| crystal | space group | case | method | remark | heat of formation [eV/atom] |
|---|---|---|---|---|---|
| GaTeSiAs | P3m1, No. 156 | two-dimensional crystal, number of layers: 1 | vdW-DF-C09 | doubtful: it includes the strain energy of another functional's geometry | -0.03 |
| niobium telluride NbTe<sub>4</sub> | P4/mcc, No. 124 | - | SCAN | - | -0.35 |
| Y<sub>3</sub>CuSiS<sub>7</sub> | P6<sub>3</sub>, No. 173 | - | r2SCAN+rVV10 | doubtful: it includes the strain energy of another functional's geometry | -1.88 |
| orthorhombic perovskite NdScO<sub>3</sub> | - | - | r2SCAN | doubtful: it includes the strain energy of another functional's geometry | -3.84 |
| Sn<sub>3</sub>Se<sub>2</sub>S<sub>4</sub> | - | two-dimensional crystal | PBEsol | - | -0.39 |
| scandium selenide Sc<sub>2</sub>Se | Pnma, No. 62 | - | PBEsol | - | -1.12 |
| NiAg2Cu3Ir | Cm | - | r2SCAN | - | 0.27 |
| magnesium cadmium mercury telluride Mg<sub>2</sub>Cd<sub>2</sub>HgTe<sub>5</sub> | Imm2, No. 44 | - | r2SCAN+SOC | doubtful: it includes the strain energy of another functional's geometry | -0.68 |
| InTaOBr<sub>4</sub> | C2, No. 5 | - | rVV10 | - | -1.54 |
| Pt<sub>3</sub>SnSeS<sub>7</sub> | Cm, No. 8 | - | PBEsol | doubtful: it includes the strain energy of another functional's geometry | -0.44 |
| Cu<sub>4</sub>Si<sub>2</sub>SeS<sub>5</sub> | Cm, No. 8 | - | HSE06 | - | -0.55 |
| Sc-Ru-Cu compound Sc<sub>3</sub>Ru<sub>2</sub>Cu | P4/mmm, No. 123 | - | r2SCAN+rVV10 | - | -0.54 |
| W-Co compound W<sub>2</sub>Co | I4/mcm, No. 140 | - | PBEsol | - | -0.02 |
| NaSrBi | P-62m | - | r2SCAN | - | -0.92 |
| Mg-Zr-Rh compound MgZrRh | P4/nmm, No. 129 | - | r2SCAN+D3(BJ)-ATM | - | -0.56 |
| lanthanum palladium manganese germanide LaPdMnGe<sub>2</sub> | I-4m2, No. 119 | - | r2SCAN | doubtful: it includes the strain energy of another functional's geometry | -0.80 |